Task: estimate the r2SCAN result for double perovskite Ca2MgTeO6.
Answer: density of states effective mass for electrons 0.59 m₀, effective density of states in the conduction band at room temperature 1.1e+19 cm⁻³, spacing of the two lowest CBs 1.06 eV, effective mass of a hole (m*h) 5.5 m₀, valence-band density-of-states effective mass 9.0 m₀ and valence-band effective DOS at room temperature 6.7e+20 cm⁻³

Q: What does r2SCAN give for PbPaVO5 (C2/c)?
A: The density of states effective mass for electrons is 2.1 m₀, the effective density of states in the conduction band at room temperature is 7.7e+19 cm⁻³, the splitting between the lowest CB and the next like-spin CB is 0.33 eV, the ΔE from CBM to opposite-spin CBM is 0.08 eV, the effective mass of a hole (m*h) is 3.7 m₀ and the valence-band density-of-states effective mass is 2.6 m₀.

Task: estimate the r2SCAN+rVV10 result for BaCa3S4 (P63/mmc).
Answer: density of states effective mass for electrons 1.4 m₀, effective density of states in the conduction band at room temperature 3.9e+19 cm⁻³, spacing of the two lowest CBs 0.00 eV, effective mass of a hole (m*h) 0.64 m₀, valence-band density-of-states effective mass 0.71 m₀ and valence-band effective DOS at room temperature 1.5e+19 cm⁻³

Task: estimate the r2SCAN+rVV10 result for Cs2RbTl3Cl6 (C2/m).
Answer: density of states effective mass for electrons 0.51 m₀, effective density of states in the conduction band at room temperature 9.2e+18 cm⁻³, spacing of the two lowest CBs 0.57 eV, effective mass of a hole (m*h) 3.0 m₀, valence-band density-of-states effective mass 6.3 m₀ and valence-band effective DOS at room temperature 4e+20 cm⁻³